HSE06+D3(BJ) gives SrTl2O2 (space group R-3m) a calculated Eg of 2.41 eV.